| Formula | Symmetry | System | Theory | Distance from the Cr atom to its nearest neighbour, O (charge +2) [Å] | Displacement of the Cr atom from the lattice site (charge +2) [Å] | Distance from the Cr atom to its nearest neighbour, O (charge +1) [Å] | Displacement of the Cr atom from the lattice site (charge +1) [Å] | Distance from the Cr atom to its nearest neighbour, O (charge 0) [Å] | Displacement of the Cr atom from the lattice site (charge 0) [Å] |
|---|---|---|---|---|---|---|---|---|---|
| ZrSiO4 | I41/amd | Cr on Si's site | HSE | 1.61 | 0.00 | 1.66 | 0.00 | 1.73 | 0.00 |